Q: What does optB86b-vdW give for a bilayer of GaSe-type Ga2SSe (Se-Ga-Ga-S from the bottom) on H-MoTe2 in AbA AbbA stacking (stacking order: bottom → top, anions: uppercase, in-plane lattices: strained to match) (remark: not checked against measurements; sensitive to the choice of valence shells)?
A: The energy relative to AbA BccB stacking is 74.61 meV per unit cell and the vertical separation between the closest atomic planes of neighboring layers is 3.977 angstrom.

Task: estimate the r2SCAN+rVV10 result for a parallel bilayer of GaSe-type AlS on H-MoTe2 in AbA CaaC stacking (stacking order: bottom → top, anions: uppercase, in-plane lattices: strained to match) (remark: not checked against measurements).
Answer: energy relative to AbA BccB stacking 7.88 meV per unit cell, vertical separation between the closest atomic planes of neighboring layers 3.496 angstrom, potential step ΔV (upper minus lower vacuum) 74.2 mV, rigid-layer shear (C) mode frequency 15.1 cm^-1, wavenumber of the rigid-layer breathing mode 31.1 cm^-1 and interlayer charge transfer (electrons moved from the lower to the upper layer) -1.58 ×10¹² cm⁻²